DFT results

## rock-salt GdP(110) surface, d_slab = 10.0 Å
GGA-PBEsol results
vacuum work function: 3.68 eV

## Fe4ZnGa(010) surface (#12), d_slab = 8.1 Å
optB88-vdW results
vacuum work function: 4.52 eV

## VB(110) surface (#141), d_slab = 5.3 Å
r²SCAN results
vacuum work function: 4.65 eV

## ScTiNi(10-10) surface (#189), d_slab = 3.6 Å
GGA-PBEsol results
vacuum work function: 2.99 eV

## Y5ZrSb6 (C2/m), (010) surface, 6.4 Å film
HSEsol results
vacuum work function: 3.56 eV

## PdNiCu2 (R-3m), (11-20) surface, 7.8 Å film
HSEsol results
remark: doubtful
vacuum work function: 4.47 eV

## Mg6PtAg2(10-11) surface (#164), d_slab = 14.7 Å
r²SCAN results
vacuum work function: 3.39 eV

## BaPt4Al4, (101)-oriented film, thickness ≈ 8 Å, indices referred to the ordered cell, Zn substituted for the outermost Al
DFT-LDA results
vacuum work function: 4.57 eV